First-principles data

| Formula | Space group | Case | observed | Method | Result |
|---|---|---|---|---|---|
| orthorhombic Ta3Co2Ir9Zn4 | Cmmm, no. 65 | - | - | r²SCAN | bulk modulus K 226 GPa |
| triclinic LiCaLu31O46 | P1, no. 1 | - | - | r²SCAN | calculated density 9.21 g/cm^3; E_hull (compound itself excluded from the hull) 33 meV per atom; cohesion energy 7.11 eV/atom |
| rhombohedral Pd2CuAg | R-3m, no. 166 | - | - | r²SCAN | average volume per atom 15 Å³ per atom |
| monoclinic AgCd3InTeSe4(001) surface | Cm, no. 8 | - | - | r2SCAN+rVV10 | surface energy σ 0.5 J/m² |
| Lu3HfV4O12 | P21/m | - | - | r²SCAN | calculated density 8.40 g/cm^3; E_hull (compound itself excluded from the hull) 28 meV per atom; cohesion energy 6.83 eV/atom; N(EF) 0.20 per eV per atom |
| cubic CaCu7O12 | Im-3, no. 204 | - | - | r²SCAN | E_f -0.9 eV/atom |
| SrAu2TiO4 | C2/c | - | - | HSE | magnetic moment 0.0 μB/atom |
| VRu3Ir3 | P63/m | - | - | r²SCAN | current spin polarization (I_maj − I_min)/(I_maj + I_min) 0.00 %; minimum plasma frequency over all directions 4.22 eV; intraband plasma frequency maximised over crystal directions 4.38 eV; ρλ 12.8 10⁻¹⁶ Ω m²; ρλ figure of merit along the optimum axis 12.3 10⁻¹⁶ Ω m²; worst-axis ρλ product 14.1 10⁻¹⁶ Ω m² |
| orthorhombic Mn2GaO6 | Pnma, no. 62 | - | - | r²SCAN | largest atomic magnetic moment 2.34 Bohr magnetons; μ_0M_s 0.64 T; absolute spin polarisation at the Fermi level 100 %; energy advantage of parallel spin alignment over the best alternative arrangement 6 meV per magnetic atom |
| wolframite-type NiMoO4 | - | - | - | r2SCAN+U+rVV10 | bulk modulus K 173 GPa |
| monoclinic FeNiAs(111) surface | Pm, no. 6 | slab: large | - | r²SCAN | F adsorption energy (r2SCAN) -0.85 eV |
| h-BN-type ZnO | P63/mmc | - | ZnO (P63mc): saturation moment per atom = 0.0045 μB (298 K, defect-induced, 480 nm sputtered oxygen-tuned film; thicker films diamagnetic, SQUID magnetometry) | r²SCAN | magnetic moment 0.0 μB/atom |